Formula & System & Theory & Remark & Work function of the uncoated surface [eV] \\
\hline
bare Cu(110) & ordered monolayer of the amine C10H6F17N (R-NH2 → RNH2*, R = 1H,1H,2H,2H-perfluorodecyl), 3.72 molecules per nm², 2 per cell & r2SCAN+rVV10 on rev-vdW-DF2 geometries & not checked against measurements & 4.56 \\
bare Mo(110) surface & ordered monolayer of the sulfonic acid C10H5F17O3S (R-SO3H → RSO3* + ½ H2, R = 1H,1H,2H,2H-perfluorodecyl), 2.86 molecules per square nanometre, with 1 in the computational cell & optB88-vdW on rev-vdW-DF2 geometries & not checked against measurements; noisy by about 0.05 eV & 4.84 \\